Within r2SCAN+rVV10, one adsorbed Si atom on the bare (10-10) surface of GaN (remark: the adatom is metastable, as it's lower once it enters or rearranges the surface) is found to have a distance to the nearest N atom (at its lowest site) of 1.72 Å, a height above the clean surface's outermost atom (at its lowest site) of 1.69 Å, a Bader charge (at its lowest site) of 1.05 e and a magnitude of its Hirshfeld spin moment (at its lowest site) of 0.00 μB.